Computed values

At the HSE12s level, tetragonal RuMoW in #129 (on the lattice of NbMoRu) shows a computed band gap of 0.00 eV. According to HISS, monoclinic ordered Sn0.5Si0.5C in #8 (remark: doubtful) has a computed band gap of 1.05 eV. According to rSCAN, rhombohedral In5NP4 in #160 has a computed band gap of 0.00 eV. According to LDA, TaCuZn2 in P4mm has a computed band gap of 0.00 eV. According to HSE06, tetragonal HgAg2GeSe4 in #121 (on the lattice of K2HgGeSe4) has a computed band gap of 0.55 eV. According to DD-r²SCANH, rhombohedral ordered Mg0.5Zn0.5Se in #160 has a computed band gap of 3.26 eV. According to evGW0@r²SCAN, cubic RuTaAs in #216 (-1.5% biaxial strain in the (111) plane) has a computed band gap of 0.78 eV. At the HSE06 level, tetragonal Ga2TiMg in #123 (+1.6% uniaxial strain along [001], other dimensions held) shows a computed band gap of 0.00 eV. At the r2SCAN level, monoclinic tungsten diarsenide in #12 (-1.2% biaxial strain in the (010) plane) shows a computed band gap of 0.00 eV. According to evGW0@r²SCAN, orthorhombic Ag2GeS2Te in #36 has a computed band gap of 1.43 eV. At the HISS+SOC level, trigonal Pb2HgSn3S6 in #162 shows a computed band gap of 0.00 eV. According to PBEsol+SOC, tetragonal ZnPt4Co in #123 has a computed band gap of 0.00 eV. At the r²SCAN+rVV10 level, Al2GaB2P5 in Cm shows a computed band gap of 0.74 eV. According to r2SCAN, Sc3Zn2Ga in P-3m1 (+1.6% biaxial strain in the (0001) plane) has a computed band gap of 0.00 eV. At the TPSSh level, monoclinic ordered Rb0.5Na0.5NbO3 in #6 (on the lattice of KNaNb2O6) shows a computed band gap of 2.89 eV. According to DD-RSH-CAM, pyrite-type tin(IV) oxide (+0.5% uniaxial strain along [111]) has a computed band gap of 3.73 eV. Experiment gives unstrained SnO2 (rutile, P42/mnm) a band gap of 3.7 eV (0 K). At the HSE06 level, tetragonal Al5ScY4 in #123 shows a computed band gap of 0.00 eV. At the HSE06 level, rhombohedral MgSrSeTe in #160 shows a computed band gap of 2.60 eV. According to HSE06, tetragonal ordered In2.5Ga0.5S4 in #82 (at 2 GPa) has a computed band gap of 0.00 eV. According to r2SCAN, ScSbF6 in C2/m (on the lattice of InSbF6) has a computed band gap of 4.58 eV. At the PBEsol level, triclinic scandium dioxide in #2 shows a computed band gap of 0.00 eV. According to HSEsol+SOC, hexagonal RhMo2C in #194 has a computed band gap of 0.00 eV. At the HSE06 level, rhombohedral HfCdN2 in #166 shows a computed band gap of 2.82 eV. According to r²SCAN+D3(BJ)+SOC, trigonal Zr3S3Se2Te in #156 has a computed band gap of 0.00 eV. At the PBEsol+D3(BJ)-ATM level, trigonal K3H2Br in #164 shows a computed band gap of 3.62 eV. According to M06-SX, tetragonal Au2PSe4 in #121 has a computed band gap of 0.00 eV. According to HSE06, SrMg2AsBi in P3m1 (on the lattice of CaMg2AsBi) has a computed band gap of 1.28 eV. At the HSE06 level, monoclinic strontium pyroniobate in #12 (on the lattice of Ca2Nb2O7) shows a computed band gap of 5.70 eV. When unstrained Sr2Nb2O7 (layered perovskite, Cmc21) is measured, the band gap is 3.9 eV. At the MS2 level, NiRh2 in Immm shows a computed band gap of 0.00 eV. At the HSE06 level, YTiInGa in F-43m (on the lattice of YScInGa) shows a computed band gap of 0.00 eV. At the DD-RSH-CAM level, tetragonal HfZnN2 in #141 shows a computed band gap of 2.16 eV. At the TM level, tetragonal PbMgC4N4S4 in #82 shows a computed band gap of 2.12 eV.